| Crystal | Space group | Functional | Density of states within about 0.4 eV of the Fermi energy [states/eV per atom] |
|---|---|---|---|
| La2IrPt3Si4 | P-4m2 | PBEsol | 0.483 |